Computed values

tBuOH adsorbed on Ru(0001), with a quarter layer of O in hcp hollows (2×2), molecularly adsorbed at 0.99 per nm² / r2SCAN+rVV10 / net charge of the adsorbed species by Bader partitioning: 0.07 e / Φ(with adsorbate) − Φ(without adsorbate): -1.06 eV